With r2SCAN+U, we obtain for ZnV₃O(PO₄)₃ [#11] a 3d orbital population per Zn atom (occupied states) of 10, a centroid of the occupied Zn 3d PDOS (E_VBM = 0) of -6.84 eV, a 3d orbital population per V atom (occupied states) of 3.1, a centroid of the occupied V 3d PDOS (E_VBM = 0) of -2.64 eV, a 3p orbital population per P atom (occupied states) of 1.0 and a centroid of the occupied P 3p PDOS (E_VBM = 0) of -7.37 eV.

With hybrid DFT (HSE06), we obtain for C₁₁H₁₄ClNO₃S [#2] a theoretical minimum direct band gap of 4.95 eV and a theoretical band-gap energy (incl. SOC) of 4.93 eV.